Computed values

| compound | system | functional | remark | shift in the O K-edge absorption threshold with respect to the same atom without the defect [eV] | O K-edge XAS centroid shift vs. the same atom in the defect-free structure [eV] |
|---|---|---|---|---|---|
| amorphous InGaZnO4 of low density (5.53 g/cm³) | O atom (neighbours Zn at 1.95 Å (which has 3 O), Zn at 1.95 Å (4 O), In at 2.08 Å (5 O); 3.38 Å from the defect) at an O vacancy (charge 0; the missing O was bonded to 1 In, 1 Ga and 2 Zn; nearest metals In at 1.9 Å, Zn at 2.0 Å, Zn at 2.2 Å, Ga at 2.3 Å and Zn at 3.6 Å) | r²SCAN with a full core hole | such values missed their lab check; a learned potential made the glass | -1.24 | 0.00 |